With PBEsol + transition-state theory with r2SCAN vibrations, we obtain for Mo5Si3 (space group I4/mcm) (0.2 at.% excess Mo) (remark: the same calculation in r2SCAN missed its lab check on diffusion in compounds; a lower path may exist) a diffusion activation energy Q in the c direction at 300 °C for net transport of entire formula units (not tracer diffusion) of 3.71 eV, a log10[Df.u. (cm² s⁻¹)] for net mass transport, not tracer diffusion, at 100 °C, ∥ c of -50.0, a log10[Df.u. (cm² s⁻¹)] for net mass transport, not tracer diffusion, at 300 °C, ∥ c of -32.5 and a log10[Df.u. (cm² s⁻¹)] for net mass transport, not tracer diffusion, at 400 °C, ∥ c of -27.7. With HSE06-D3(BJ)//r2SCAN+rVV10, we obtain for the reaction SiH2(g) + H* → SiH3* (insertion in a surface bond) at a surface Si atom on H-terminated 4H-SiC(11-20) (1.07 nm² surface cell) (remark: not checked against measurements; a structure isn't fully relaxed) an E_ads of the unreacted molecule (negative = bound) of -1.16 eV and a reaction energy from separated reactants to product of -2.73 eV.